Computed values

Crystal, Symmetry, System, Functional, Remark, Result
bare Ru(0001), -, "Si atom (bonded to C and 3 Cl) of intact adsorbed Si(nPr)Cl3, coverage 0.99 per nm²", r²SCAN ΔSCF on r²SCAN+rVV10 geometries, "not checked against measurements; at best metastable, as a reacted form is lower", "core-level Si 2p3/2 binding-energy shift (relative to Si bonded to C and 3 Cl in gaseous Si(nPr)Cl3, after adding the adsorbate-free surface's work function) -1.06 eV; initial-state part of the Si 2p3/2 shift (relative to Si bonded to C and 3 Cl in gaseous Si(nPr)Cl3, after adding the adsorbate-free surface's work function) 1.38 eV; final-state (screening) part of the Si 2p3/2 shift (relative to Si bonded to C and 3 Cl in gaseous Si(nPr)Cl3, after adding the adsorbate-free surface's work function) -2.44 eV"
amorphous InGaZnO4 with a low mass density of 4.75 g cm⁻³, -, "Zn atom (neighbours O at 1.89, 1.92, 1.99 and 2.14 Å; nearest metal Zn at 2.73 Å; 2.5 Å from the defect) at an O vacancy holding two H (charge +1; as two H on metals; the missing O was bonded to 1 In and 3 Zn; nearest metals Zn at 1.8 Å, In at 2.0 Å, Zn at 2.1 Å, Zn at 3.0 Å and Zn at 3.1 Å)", HSE06 on r²SCAN geometries, a learned potential made the glass; the structure isn't a minimum in HSE06; this form is never the stable one in HSE06, net s spin on the atom (in its PAW sphere) -0.002 electrons; net p spin on the atom (in its PAW sphere) -0.003 electrons; net d spin on the atom (in its PAW sphere) 0.004 electrons
gaseous AsH2(SMe), -, name: (methanethiolato)arsine, PBE0-D3(BJ)//ωB97X-D3(BJ), not checked against measurements, vertical ionization energy 8.92 eV; adiabatic ionization energy 8.46 eV; adiabatic electron affinity 0.12 eV; anion vertical detachment energy 1.22 eV
polar orthorhombic (Pca21) Hf0.5Zr0.5O2 with Ga on 6.25% of the cation sites and compensating vacancies on 1.56% of the O sites, -, "in-plane lattice fixed to the polar phase's (001) plane at +2% biaxial strain, most stable orientation of this phase, one Hf15Zr15Ga2O63 special quasirandom structure", DFT (LDA), not checked against measurements, shortest edge of the pseudocubic cell 4.922 Å; middle edge of the pseudocubic cell 5.085 Å; longest edge of the pseudocubic cell 5.289 Å
H atom adsorbed on bare AlN(10-10), -, areal density of adsorbates: 1.08 nm⁻², r²SCAN+rVV10, -, shortest bond from adsorbate H to surface N 1.02 Å
OsSi, Pm-3m, Os on Si's site, RPBE, -, local magnetic moment of the Os defect atom along the cell's 0.84 μB
α-Al2O3, R-3c, "N_O center, charge state q = 0, spin S = 1/2, defect density 1×10²⁰ cm⁻³, relaxation time approximation at 300 K", r²SCAN + T-matrix and Boltzmann transport, this method missed its lab check; leaves out scattering by the defect's spin or reorientation, phonon frequency (below which 50% of the heat is carried) 5.0 THz; phonon mean free path (below which 50% of the heat is carried) 54 nm
zb-ZnO:Ca with Ca on 33.3% of cation sites, -, "fully relaxed, single Zn32Ca16O48 SQS", DFT (r2SCAN), not checked against measurements, lattice constant a 4.748 Å
α-cristobalite SiO2(101) surface with 4.9 single silanol groups per nm², -, "band of the Hf-O stretch of OH bonded to Hf (the lower in wavenumber of 2 such; one mode per cell) at the reacting site after the step Hf-O-H* + SiCl4 → Hf-O-SiCl3* + HCl (earlier: HfCl4 binds at O-H and loses Cl as HCl, then H2O replaces the grafted group's Cl with OH, releasing HCl (three times)), 1.6 nm² per periodic cell", r²SCAN+rVV10, such values missed their lab check in r2SCAN+rVV10; the product may have lower forms, harmonic wavenumber 564 cm-1; harmonic wavenumber with D in place of H 538 cm-1
amorphous TiO2 with 4.1 OH per nm², -, "MoCl5 adsorbed on a full inhibitor layer of butylphosphonic acid (bound by BuPO3H2 + OH* → PC4H10O3* + H2O; 3.4 per nm²), 1.46 nm² cell, gas at 10 Pa", transition-state theory on r²SCAN+rVV10, not checked against measurements; one patch of a glass that a learned potential made; with estimated vibrations, "log10 of the equilibrium fractional coverage by the intact molecule, ignoring reactions (400 °C) -8.0"
gaseous WCl3Br, -, name: bromotrichlorotungsten, binary-encounter-Bethe (BEB) theory on Hartree-Fock orbitals with an ωB97M-V threshold, not checked against measurements; Hartree-Fock's electronic state may differ from DFT's, total electron-impact ionization cross section at 10 eV 0.282 Å²; total electron-impact ionization cross section at 12 eV 0.632 Å²; total electron-impact ionization cross section at 15 eV 2.15 Å²; total electron-impact ionization cross section at 20 eV 6.42 Å²; total electron-impact ionization cross section at 30 eV 11.9 Å²; total electron-impact ionization cross section at 50 eV 16.1 Å²
tetragonal SrTiO3, I4/mcm, "Cu on Ti's site, charge -1, spin 1, about C1 symmetry, nucleus: Sr with 12 O at 2.67 to 2.87 Å, 3.34 Å from the atom with the most spin, mean of 6 alike", r²SCAN on HSE06 geometries, some of the distortion may be the host's own; the isotropic part lacks core polarization, isotropic ⁸⁷Sr hyperfine coupling a 0.85 MHz; axial ⁸⁷Sr hyperfine coupling b (A∥ = a + 2b) -0.04 MHz